Computed values

cubic perovskite NbBaO₃ [No. 221], P = 12 GPa by hybrid DFT (HSE06) → calculated bandgap energy 0.0 eV
TiCaK₂Se₄ [No. 2], ordered, space group P2/m by r2SCAN0 → calculated bandgap energy 1.8 eV
YNi2 [Fd-3m] by MGGAC → calculated bandgap energy 0.0 eV
Mo₃GeSi₅ [No. 107], ε_biax = +2% in the (110) plane, all other strains zero by DFT-PBEsol → calculated bandgap energy 0.0 eV
p-chloranil (C₆Cl₄O₂), ε_biax = +4.5% in the (001) plane by SCAN0 → calculated bandgap energy 3.5 eV
CaFe2BiO6 [R3], spins ferromagnetic by DFT (r2SCAN) → calculated bandgap energy 0.0 eV
Pb5S2SeTe2 [I4mm] by hybrid DFT (HSE06) (remark: doubtful: the cells may differ in a second way, such as a distortion that only some of them made, so their differences needn't come from the stated change) → calculated bandgap energy 1.0 eV
Zn₃FeO₄ [No. 38], two-up, one-down spin sequence by r2SCAN-L → calculated bandgap energy 0.0 eV
Zn₆Cd₃MgS₁₀ [No. 6] by DFT (r2SCAN) → calculated bandgap energy 2.1 eV
Ga₅InHg₂Sr₂ [No. 5] by hybrid DFT (HSE06) → calculated bandgap energy 0.0 eV
Ga3Al3P4N2 [P3m1], -2.4% biaxial strain in the (11-20) plane by hybrid DFT (HSE06) → calculated bandgap energy 0.6 eV
ZnCdSeTe [No. 160] by PBE0 → calculated bandgap energy 1.4 eV
krypton (Kr) [No. 225] by HSE06+D3 → calculated bandgap energy 8.7 eV [experiment: Kr (solid, Fm-3m): band gap 11.7 eV (20 K, optical absorption)]
PtNi₂IrSc₂ [No. 2] by HSE12s → calculated bandgap energy 0.0 eV
Au₇Nb₆ [No. 166] by hybrid DFT (HSE06) → calculated bandgap energy 0.0 eV
Al₅ZnSc₆ [No. 65] by DFT-PBEsol → calculated bandgap energy 0.0 eV
Ag₄Au [No. 87] by WC → calculated bandgap energy 0.0 eV
scheelite-type BaWO4 [I41/a], -3.6% uniaxial strain along [001], other dimensions held by GW (G₀W₀@r2SCAN) → calculated bandgap energy 7.1 eV
B2 CoGa [Pm-3m], +1.5% biaxial strain in the (111) plane, other dimensions held by OFR2 → calculated bandgap energy 0.0 eV
Al₂CuCoIr₂Ti₂ [No. 115], 120-degree spiral spin configuration by DFT (LDA) → calculated bandgap energy 0.0 eV
Pt₃Mo [No. 221] by rev-vdW-DF2 → calculated bandgap energy 0.0 eV
CaP₂S₄ [No. 87], lattice fixed to that of CaB₂S₄ by hybrid DFT (HSE06) → calculated bandgap energy 0.0 eV
Zn₂Rh₃Ba [No. 191], ε_biax = -3.6% in the (0001) plane by hybrid DFT (HSE06) → calculated bandgap energy 0.0 eV
Pt₄Mg₂B [No. 65], P = 9 GPa by hybrid DFT (HSE06) → calculated bandgap energy 0.0 eV